First-principles data

TlRhMo2O8 (space group P-3m1) by DFT-r2SCAN => energy spacing of the two uppermost valence bands 0.09 eV
Ba2PdThO6 (space group Fm-3m) by DFT-r2SCAN => energy spacing of the two uppermost valence bands 0.00 eV
lead pyrophosphate (space group P-1) by DFT-r2SCAN => energy spacing of the two uppermost valence bands 0.01 eV
SrSn2Te3 (space group Immm) by r²SCAN+rVV10 => energy spacing of the two uppermost valence bands 1.19 eV
In6Sn8S19 (space group P1) by DFT-r2SCAN => energy spacing of the two uppermost valence bands 0.23 eV
C10H6CaN4O4 (space group I41/amd) by r²SCAN+rVV10 => energy spacing of the two uppermost valence bands 0.00 eV
FrLiPbO3 (space group P21/m) by DFT-r2SCAN => energy spacing of the two uppermost valence bands 0.07 eV
CsAg2GaF6 (space group R-3) by DFT-r2SCAN => energy spacing of the two uppermost valence bands 0.00 eV
Na2AuAs (space group Cmcm) by DFT-r2SCAN => energy spacing of the two uppermost valence bands 0.08 eV
C34H26F2N10O4Pd (space group P-1) by r²SCAN+rVV10 => energy spacing of the two uppermost valence bands 0.17 eV
LaHfNbO6 (space group P-31c) by DFT-r2SCAN => energy spacing of the two uppermost valence bands 0.02 eV
Cs6ZnBr8 (space group R-3) by r²SCAN+rVV10 => energy spacing of the two uppermost valence bands 0.00 eV
Al17O21N3 (space group P1) by DFT-r2SCAN => energy spacing of the two uppermost valence bands 0.02 eV
C12H24MgO2 (space group P-1) by r²SCAN+rVV10 => energy spacing of the two uppermost valence bands 0.32 eV
CsPbAsO4 (space group P21/m) by DFT-r2SCAN => energy spacing of the two uppermost valence bands 0.02 eV
FrPbBi (space group Imm2) by r²SCAN+rVV10 => energy spacing of the two uppermost valence bands 0.42 eV